amorphous Ga-Zn-O with Ga:Zn = 5:1, O atom (bonded to 2 Ga; 3.72 Å from the defect) at an O vacancy with one H 4.0 Å away (charge +1; as H on metal; the missing O was bonded to 3 Ga; the metals nearest to the vacant site are Ga at 1.7 Å, Ga at 2.1 Å, Ga at 2.4 Å, Ga at 3.0 Å and Ga at 3.4 Å) by HSE06 on r²SCAN geometries (remark: such values missed their lab check; a learned potential made the glass; includes a lasting rearrangement of the glass) => quadrupole coupling C_Q of ¹⁷O -5.11 MHz
amorphous phase of In-Ga-Zn-O with 1:2:1 cation stoichiometry, O atom (neighbours Ga at 1.86 Å (which has 5 O), Ga at 1.87 Å (4 O), Zn at 1.92 Å (4 O); 3.73 Å from the defect) at interstitial H (charge -1; as H on metal; nearest metals Zn at 1.6 Å, Ga at 1.9 Å, Ga at 3.0 Å, Ga at 3.1 Å and Ga at 3.2 Å) by r²SCAN (remark: such values missed their lab check; a learned potential made the glass; usually not the lowest form at this charge; the sign means little, as η is near 1) => quadrupole coupling C_Q of ¹⁷O 4.41 MHz, field-gradient asymmetry η 0.86